First-principles data

rock-salt zirconium(IV) carbide (space group Fm3̄m), reaction: uptake_O2 | the RPA on a reaction (on r2SCAN's orbitals) | exothermicity of O₂ uptake (RPA): 9.07 eV per molecule